rev-vdW-DF2 run on clean Si(001)-2×1, band of the Si-Si stretch of SiH2 bonded to C and Si (mixed with the motion of the slab's own bonds; one mode per cell) at the reacting site after the step SiH3CH3(g) → SiH2CH3* + H* (at the two atoms of one dimer (bare Si and bare Si)), 2.4 nm² cell (remark: not checked against measurements; the product may have lower forms) finished: absolute IR intensity A per cell (E-field perpendicular to the surface) = 0.7 km/mol